[SCAN+rVV10] rhombohedral PbSi7C3Ge5 [R3m]: electronic DOS in a window of about ±0.4 eV centered on the Fermi energy = 0.091 states/eV per atom